First-principles data

Crystal, Space group, Method, Remark, Result
InAl4N4Sb, R3m, PET-OMat-S (machine-learned potential), -, elastic constant C11 199.0 GPa; elastic constant C12 94.53 GPa; elastic constant C13 30.36 GPa; elastic constant C33 47.92 GPa; elastic constant C44 -99.05 GPa
MoCu, P4/mmm, PET-OMAD-S (machine-learned potential), -, elastic constant C11 328.0 GPa; elastic constant C12 171.7 GPa; elastic constant C13 153.3 GPa; elastic constant C33 280.7 GPa; elastic constant C44 121.8 GPa
tetragonal Au2CdNb, "P4/mmm, tetragonal", SevenNet-0 (machine-learned potential), -, elastic constant C11 104.4 GPa; elastic constant C12 108.5 GPa; elastic constant C13 116.4 GPa; elastic constant C33 166.9 GPa; elastic constant C44 26.84 GPa
tetragonal AlAu2Pt, "I-4m2, tetragonal", PBEsol, doubtful: the cell is unstable against strain in DFT, elastic constant C11 158.6 GPa; elastic constant C12 258.3 GPa; elastic constant C13 163.1 GPa; elastic constant C33 242.1 GPa; elastic constant C44 35.80 GPa
tetragonal AlMgZr2, "P4/mmm, tetragonal", EAM (force field), -, elastic constant C11 161.1 GPa; elastic constant C12 57.88 GPa; elastic constant C13 77.22 GPa; elastic constant C33 113.0 GPa; elastic constant C44 33.88 GPa
trigonal GeMg4O8Sn, "P3m1, trigonal", rigid-ion Morse (force field), -, elastic constant C11 114.2 GPa; elastic constant C12 94.85 GPa; elastic constant C13 59.96 GPa; elastic constant C33 271.1 GPa; elastic constant C44 20.22 GPa
W3MoRu2, P4/mmm, HSE06, doubtful: the cell is unstable against strain in DFT, elastic constant C11 257.9 GPa; elastic constant C12 435.7 GPa; elastic constant C13 258.9 GPa; elastic constant C33 455.5 GPa; elastic constant C44 153.7 GPa
Co2RuSn, Fm-3m, PBEsol, doubtful: the cell is unstable against strain in DFT, elastic constant C11 186.8 GPa; elastic constant C12 206.3 GPa; elastic constant C44 88.11 GPa
tetragonal AlCuSc4Te8, "P-42m, tetragonal", PET-OMat-S (machine-learned potential), -, elastic constant C11 20.65 GPa; elastic constant C12 13.17 GPa; elastic constant C13 15.79 GPa; elastic constant C33 27.79 GPa; elastic constant C44 -8.29 GPa
tetragonal NiV4Zn, "P4/mmm, tetragonal", PET-OMat-S (machine-learned potential), doubtful: the cell is unstable against strain in DFT, elastic constant C11 264.2 GPa; elastic constant C12 108.3 GPa; elastic constant C13 125.3 GPa; elastic constant C33 240.4 GPa; elastic constant C44 63.92 GPa
tetragonal NiPd3Ru4Si4, "I-42m, tetragonal", PBEsol, doubtful: the cell is unstable against strain in DFT, elastic constant C11 -999.9 GPa; elastic constant C12 1454 GPa; elastic constant C13 182.4 GPa; elastic constant C33 387.8 GPa; elastic constant C44 50.89 GPa
tetragonal AgCa2GaSe4, "I-42m, tetragonal", PET-OMat-S+D3(BJ) (machine-learned potential), -, elastic constant C11 46.36 GPa; elastic constant C12 41.51 GPa; elastic constant C13 39.27 GPa; elastic constant C33 50.83 GPa; elastic constant C44 -2.17 GPa
Ti2AgGa, Fm-3m, PBEsol, doubtful: the cell is unstable against strain in DFT, elastic constant C11 127.4 GPa; elastic constant C12 133.6 GPa; elastic constant C44 77.87 GPa
tetragonal Ca4KSb3, "P4/mmm, tetragonal", PBEsol, -, elastic constant C11 40.64 GPa; elastic constant C12 8.73 GPa; elastic constant C13 2.98 GPa; elastic constant C33 19.33 GPa; elastic constant C44 -3.92 GPa
cubic Al2Co, "Fm-3m, cubic", EAM (force field), -, elastic constant C11 133.3 GPa; elastic constant C12 86.22 GPa; elastic constant C44 0.06 GPa
Ru3NbN4, Pm-3m, PBEsol, doubtful: the cell is unstable against strain in DFT, elastic constant C11 556.4 GPa; elastic constant C12 226.0 GPa; elastic constant C44 -66.69 GPa
trigonal Pt2RhSn2, "P-3m1, trigonal", HSE06, doubtful: the cell is unstable against strain in DFT, elastic constant C11 164.8 GPa; elastic constant C12 209.3 GPa; elastic constant C13 84.69 GPa; elastic constant C33 232.6 GPa; elastic constant C44 20.25 GPa
trigonal GaLa3Pb2, "P-3m1, trigonal", PBEsol, doubtful: the cell is unstable against strain in DFT, elastic constant C11 55.77 GPa; elastic constant C12 59.76 GPa; elastic constant C13 47.18 GPa; elastic constant C33 64.91 GPa; elastic constant C44 -13.32 GPa
tetragonal AgLa2Y, "P4/mmm, tetragonal", PET-OMAD-S (machine-learned potential), -, elastic constant C11 59.37 GPa; elastic constant C12 20.36 GPa; elastic constant C13 31.01 GPa; elastic constant C33 39.87 GPa; elastic constant C44 15.82 GPa
hexagonal BrCsF2, "P63/mmc, hexagonal", PET-MAD-S 1.6 (machine-learned potential), -, elastic constant C11 23.21 GPa; elastic constant C12 14.73 GPa; elastic constant C13 12.58 GPa; elastic constant C33 13.38 GPa; elastic constant C44 -2.35 GPa
ZrSn2CuN, P4/mmm, PBEsol, -, elastic constant C11 130.7 GPa; elastic constant C12 71.96 GPa; elastic constant C13 49.11 GPa; elastic constant C33 332.5 GPa; elastic constant C44 -10.10 GPa
cubic InNZr3, "Pm-3m, cubic", vdW-DF-cx, -, elastic constant C11 136.8 GPa; elastic constant C12 148.1 GPa; elastic constant C44 17.02 GPa
tetragonal CuNi2W, "I-4m2, tetragonal", EAM (force field), doubtful: it relaxed to a cell whose proportions differ from the given one's by over 8%, elastic constant C11 207.7 GPa; elastic constant C12 301.1 GPa; elastic constant C13 152.2 GPa; elastic constant C33 219.3 GPa; elastic constant C44 87.39 GPa
rhombohedral PbS2Te2Zn3, "R3m, rhombohedral", PET-OMat-S (machine-learned potential), -, elastic constant C11 53.59 GPa; elastic constant C12 35.10 GPa; elastic constant C13 27.22 GPa; elastic constant C33 63.69 GPa; elastic constant C44 -44.51 GPa